crystal & symmetry & system & method & remark & result \\
\hline
Hf$_2$SnS$_3$Se$_3$ & P3m1 & - & HSE06+D3(BJ) & - & cell volume per atom 22.4 Å3/atom \\
B2 PdAl & - & biaxially strained by +2.4% in the (001) plane & GGA-PBEsol & doubtful: the k-mesh, or the interpolation on it, may be too coarse & energy relative to the unstrained structure 5.588 meV atom⁻¹; average in-plane stress (tensile positive) 3.582 GPa \\
NaScPb$_2$O$_6$ & R3 & - & LDA & doubtful & mean clamped-ion dielectric constant 6.279; polarization-averaged long-wavelength refractive index 2.506 \\
ordered Ga$_{0.5}$Al$_{0.5}$BP$_2$ & Amm2 & -3% biaxial (001) strain at constant perpendicular cell length & vdW-DF2 & - & calculated lowest direct bandgap 1.106 eV \\